| formula | theory | remark | result |
|---|---|---|---|
| Fm-3m ZrC(100) on P63/mmc Hf(10-10) | r2SCAN+rVV10 | - | interfacial work of separation 3.39 J m-2; shortest distance across the interface 2.23 Å; contact potential difference Φ(film) − Φ(substrate) 0.05 eV |
| cubic C(110)/AlN(11-20) | r2SCAN+rVV10 | - | shortest distance across the interface 1.46 Å |
| H-terminated diamond(111) contacted by MoSi₂ | r2SCAN with HSE06 band edges | this method failed its lab check | φBn 4.77 eV; φBp 0.53 eV |
| Sr₃SiO₅(110)/WS₂(0001) | r2SCAN+rVV10 | - | interfacial work of separation 0.36 J m-2; shortest distance across the interface 2.87 Å; interface dipole Δ -0.64 eV |
| bilayer with HfS₂ on top of SbI₃ | HSE06 with r2SCAN's spin-orbit shift | - | calculated band gap of the bottom layer 2.416 eV; calculated band gap of the top layer 2.007 eV |
| BeSe(110)/AlInAs₂(100) [zincblende (110)] | r2SCAN+rVV10 | - | interfacial work of separation 0.25 J m-2; shortest distance across the interface 2.25 Å; interface dipole Δ -0.21 eV |
| Si₃Ge(112) [diamond structure (110)]/YScO₃(100) | r2SCAN+rVV10 | - | interfacial work of separation 1.88 J m-2; shortest distance across the interface 1.72 Å; interface dipole Δ 1.79 eV |
| AgScSe₂(10-10)/NdOCl(001) | r2SCAN+rVV10 | - | interfacial work of separation 0.56 J m-2; shortest distance across the interface 2.63 Å; interface dipole Δ 0.26 eV |